optB88-vdW gives ordered PtS0.5Se1.5 (space group Cm) ((100) plane strained biaxially by -0.8%) a computed band gap of 0.00 eV.

PBEsol gives NiRu3Si4 (space group R3) an energy of formation of -0.65 eV/atom.

PBEsol gives Ti2ZrPb3O9 (space group P4/mmm) a computed band gap of 1.64 eV.

PET-MAD-S 1.6+D3(BJ) (machine-learned potential) predicts that Zn4MgSeTe4 (space group Imm2) (-2.4% uniaxial deformation along [001]) has a volume of 27.5 Å³/atom.